Simulation summary

compound	space group	system	method	remark	result
β-Si3N4	P63/m	Zr on Si's site, net spin 1 μB at charge -1 and 0 μB at charge -2	HISS	-	configuration-coordinate difference ΔQ between the q = -1 and q = -2 equilibrium geometries 2.39 amu^½ Å; largest atomic displacement between the -1 and -2 charge states 0.24 Å
monoclinic HfO$_{2}$	-	As-for-Hf substitution (As$_\text{Hf}$), net spin moment: 0 μB for charge -3, 1 μB for charge -4	r2SCAN	one charge is never the lowest (negative U); the same atoms are lower as another defect; it has rearranged away from the named sites; one charge would lose its carrier to a band	configuration-coordinate difference ΔQ between the q = -3 and q = -4 equilibrium geometries 11.93 amu^½ Å; largest atomic displacement between the -3 and -4 charge states 1.32 Å